Calculated properties

r²SCAN predicts that As on the Ge site (next to 3 Ge and 1 Sn) in Sn5Ge3Si4 (P3m1) (substitution level 1/9) has an a of 4.210 angstrom, a lattice parameter c of 20.94 angstrom, an average of the 4 shortest interatomic distances from the doping site of 2.623 angstrom and a change in cell volume per atom of 0.203 %.
DFT-LDA predicts that an ultrathin sheet of Hf3S3Se2Te (Cm) (1-layer-thick film) (remark: doubtful: the gap is so narrow that the bands may be crossed or inverted) has a theoretical bandgap energy of 0.11 eV.
GGA-PBEsol gives LuTeH (P-6m2) a V/N of 17.6 Å³/atom.
mTASK predicts that Co on the Zn site (site 1 of 2) in trizinc divanadate (Cmce) (substitution level 1/6) has a total magnetic moment per cell of 3 μB and a largest local spin magnetic moment μ_spin of 2.793 μB.
MACE-MPA-0 (machine-learned potential) gives the (100) surface of Pd2Cu2Sn (C2/m) (12.6 Å film) a surface formation energy of 1.04 J/m2.
r²SCAN gives Co3Ni(11-20) (R-3m) (film thickness 3.7 Å) an electron work function of 4.27 eV.
r²SCAN gives C on the N site (next to 3 Mo and 3 W) in TaW2MoN4 (P-6m2) (substitution level 1/16) an a of 2.866 angstrom, a lattice parameter c of 11.52 angstrom, an average of the 6 shortest interatomic distances from the doping site of 2.164 angstrom and a change in cell volume per atom of 0.257 %.
HSE gives Pb on the In site in In2Ga4As3Sb3 (P31m) (substitution level 1/6) (remark: doubtful) a substitutional energy of 1.34 eV.
GGA-PBEsol gives V2Mn3CoSi2(11-20) (R3m) (film thickness 3.9 Å) (remark: doubtful) a D(E) averaged from about 0.2 eV below to about 0.2 eV above EF of 0.906 states/eV per atom, an electron spin polarization in an energy window around EF of -35.98 % and a largest local spin magnetic moment μ_spin of 1.871 μB.
PET-MAD-S 1.6 (machine-learned potential) predicts that Hf2CSb (R-3m) has a bulk modulus B of 133 GPa.
HSE gives NaPSe3(110) (C2/m) (film thickness 12.0 Å) an ionization energy of 6.16 eV.
r2SCAN+D3(BJ) gives an ultrathin sheet of Sn2PtS6 (R-3) (1-layer-thick film) a cleaving energy of 0.31 J/m2.